Crystal	System	Theory	r(Al···O) of the scissile bond in the transition structure [Å]	Imaginary frequency of the transition state (magnitude, rigid slab) [cm-1]	Bader charge on the adsorbate in the transition state (net) [e]	Zero-point energy correction to the forward activation energy [eV]
the reaction Al(hfac)I2* → AlI2* + hfac* on Al-terminated θ-CuAl2(001)	hfac: hexafluoroacetylacetonate	rev-vdW-DF2	3.25	15	-3.20	-0.02